We ran r²SCAN on the (11-20) surface of CrTiHfN3 (space group P3m1, no. 156) (7.7 Å thick film) (remark: not the ground state; doubtful: it includes the strain energy of another functional's geometry) and found that its surface energy is 2.60 J/m².